Simulation summary

With DFT-PBEsol, we obtain for B2Si2Ge2AsP (P-4) an enthalpy of mixing ΔH_mix from the P-4 end members BSiGeAs and BSiGeP of 4.754 meV atom⁻¹.